Calculated properties

Ra2LaPO6 [Fm-3m] by r2SCAN → lowest q = 0 optical phonon frequency ν_opt (minus sign if imaginary) 99.20 cm^-1, ε∞ (isotropic average) 4.301, directionally averaged long-wavelength refractive index 2.074, birefringence n∥ − n⊥ relative to the optic axis 0.000
CuGePS [R3m] by HISS → lowest q = 0 optical phonon frequency ν_opt (minus sign if imaginary) 81.04 cm^-1
Rh5Pb3 [Cmmm] by r2SCAN → lowest q = 0 optical phonon frequency ν_opt (minus sign if imaginary) 66.96 cm^-1
InGa2BSb3P [Cm], +1% isotropic strain within the (010) plane by PBEsol → lowest q = 0 optical phonon frequency ν_opt (minus sign if imaginary) 33.01 cm^-1